Simulation summary

| Crystal | Symmetry | Case | Functional | Remark | Result |
|---|---|---|---|---|---|
| InGaAl2O6 | R3 | - | vdW-DF-cx | doubtful | direction-averaged hole mass m_h (harmonic mean) 2.027 m₀ |
| tetragonal Cl12CsSn2Tl3 | P-4m2 | - | LDA | doubtful | direction-averaged hole mass m_h (harmonic mean) 1.737 m₀ |
| tetragonal AlCdGaS4 | I-4 | - | PBEsol | - | direction-averaged hole mass m_h (harmonic mean) 0.483 m₀; G_H 22.78 GPa; Young's modulus E in the Hill approximation 57.77 GPa; elastic stiffness c11 61.61 GPa; elastic stiffness c12 27.64 GPa; elastic stiffness c13 34.58 GPa |
| orthorhombic GeSe2Sn | Pmc2_1 | - | rev-vdW-DF2 | - | direction-averaged hole mass m_h (harmonic mean) 0.353 m₀ |
| tetragonal Br5Cs2IPb2 | I4/mmm | - | PBE+D3(BJ) | - | direction-averaged hole mass m_h (harmonic mean) 0.159 m₀ |
| monoclinic Cd4Se3Te5Zn4 | Pm | - | PBEsol | - | direction-averaged hole mass m_h (harmonic mean) 0.164 m₀ |
| monoclinic antimony phosphate | P2_1/m | - | r²SCAN+rVV10 | - | direction-averaged hole mass m_h (harmonic mean) 0.916 m₀ |
| brizziite (sodium antimonate) | - | - | RPBE | doubtful | direction-averaged hole mass m_h (harmonic mean) 5.353 m₀ |
| Ge2SSe | P21/m | sheet, 1 layer | WC | - | direction-averaged hole mass m_h (harmonic mean) 0.286 m₀ |
| monoclinic MoS4Se2W2 | Cm | ultrathin sheet, 1 layer thick | PBE+D3(BJ) | - | direction-averaged hole mass m_h (harmonic mean) 0.506 m₀ |
| orthorhombic GeHf2O8Zr | Pmm2 | - | revPBE | - | direction-averaged hole mass m_h (harmonic mean) 3.200 m₀ |
| rhombohedral AlInO6ScY | R3 | - | PBE | doubtful | direction-averaged hole mass m_h (harmonic mean) 1.687 m₀ |
| monoclinic GeO7SiY2 | Cm | - | PBEsol | - | direction-averaged hole mass m_h (harmonic mean) 2.855 m₀; G_H 51.80 GPa; Young's modulus E in the Hill approximation 137.6 GPa; highest Γ-point phonon frequency of the simulation cell 1010 cm⁻¹; formation energy referenced to the C2/m phases of Y2Si2O7 and Y2Ge2O7 5.290 meV atom⁻¹; Poisson's ratio (Hill) 0.328 |
| orthorhombic GaN4Sc2Y | Pmmm | - | SCAN | - | direction-averaged hole mass m_h (harmonic mean) 0.397 m₀ |
| triclinic AlGa4In2O12Sc | P1 | - | PBE | - | direction-averaged hole mass m_h (harmonic mean) 0.918 m₀ |
| rock-salt RbF | Fm-3m | - | LAK | doubtful | direction-averaged hole mass m_h (harmonic mean) 2.816 m₀ |
| orthorhombic As2Ga2In3P3 | Imm2 | - | r2SCAN | - | direction-averaged hole mass m_h (harmonic mean) 0.163 m₀ |
| zinc-blende BeSe | F-43m | - | GLLB-SC | - | direction-averaged hole mass m_h (harmonic mean) 0.385 m₀ |
| triclinic BiO3PbS3Sb | P1 | - | PBEsol | doubtful: the gap is so narrow that the bands may be inverted | direction-averaged hole mass m_h (harmonic mean) 0.949 m₀ |
| In2Ga3AlAs5P | P1 | - | LDA | - | direction-averaged hole mass m_h (harmonic mean) 0.095 m₀; formation energy referenced to the C2 phases of In2Ga3AlAs6 and In2Ga3AlP6 2.567 meV atom⁻¹ |
| BiSbTe3 | Cm | sheet, 2 layers | PBE+D3(BJ) | - | direction-averaged hole mass m_h (harmonic mean) 0.251 m₀ |
| WMoSe2Te2 | Pm | - | PBE+D3(BJ) | - | direction-averaged hole mass m_h (harmonic mean) 1.180 m₀ |
| AlInGa4As6 | C222 | - | PBE | doubtful: the gap is so narrow that the bands may be inverted | direction-averaged hole mass m_h (harmonic mean) 0.050 m₀ |
| orthorhombic AlGaN8Sc4Y2 | Cmmm | - | PBEsol | - | direction-averaged hole mass m_h (harmonic mean) 0.402 m₀; G_H 130.7 GPa; Young's modulus E in the Hill approximation 321.1 GPa; highest Γ-point phonon frequency of the simulation cell 673.8 cm⁻¹; Poisson's ratio (Hill) 0.229; v_L (polycrystal) 8.545 km/s |